DFT results

Calculations on the reaction O-H* + Hf(MeCp)2Me(OMe) → O-Hf(MeCp)2Me* + MeOH (Hf(MeCp)2Me(OMe) = methoxo(methyl)bis(methylcyclopentadienyl)hafnium) on O-terminated TiN(111) with 1 ML O on the sites of the next N layer and H on 1/3 of the O atoms (1.62 nm² periodic slab, gas held at 10 Pa) with transition-state theory on rev-vdW-DF2//r²SCAN+rVV10 (remark: this method missed its lab check on sticking probabilities; the saddle may be that of another motion; with estimated vibrations) yield a log10 k_fwd (k_fwd in s⁻¹, adsorbed reactant) at 250 °C of -6.1. Calculations on the reaction [C6H5N]H* + SiH3(NiPr2) → [C6H5N]SiH3* + HNiPr2 (SiH3(NiPr2) = (diisopropylamino)silane) at a full inhibitor layer of aniline (bound by aniline → C6H6N* + ½ H2; 2.7 per nm²) on W (110), bare (1.48 nm² periodic slab, gas held at 10 Pa) with transition-state theory on rev-vdW-DF2//r²SCAN+rVV10 (remark: not checked against measurements; an unconfirmed saddle; other bonds change too; the true top may be higher; with estimated vibrations) yield a log10 k_fwd (k_fwd in s⁻¹, adsorbed reactant) at 250 °C of 7.6. With transition-state theory on rev-vdW-DF2//r²SCAN+rVV10, we obtain for the reaction HfCp(NMe2)3 → Hf(C5H5)(NMe2)2* + NMe2* (HfCp(NMe2)3 = (cyclopentadienyl)tris(dimethylamido)hafnium) at a full inhibitor layer of butyl(dimethylamino)dimethylsilane (bound by SiMe2(nBu)(NMe2) → SiC8H20N* + ½ H2; 1.9 per nm²) on Ru (0001), bare (1.57 nm² periodic slab, gas held at 10 Pa) (remark: not checked against measurements; the inhibitors move aside, over an unknown barrier; with estimated vibrations) a log10 k_fwd (k_fwd in s⁻¹, adsorbed reactant) at 250 °C of -17.1. With transition-state theory on rev-vdW-DF2//r²SCAN+rVV10, we obtain for the reaction [C6H5N]H* + Y(MeCp)3 → [C6H5N]Y(MeCp)2* + MeCpH (Y(MeCp)3 = tris(methylcyclopentadienyl)yttrium) at a full inhibitor layer of aniline (bound by aniline + OH* → C6H6N* + H2O; 4.2 per nm²) on amorphous HfO2 film surface with an areal OH density of 6.7/nm² (1.19 nm² periodic slab, gas held at 10 Pa) (remark: not checked against measurements; from a constrained structure, not a true saddle; one patch of a glass that a learned potential made; with estimated vibrations) a log10 k_fwd (k_fwd in s⁻¹, adsorbed reactant) at 250 °C of -25.1.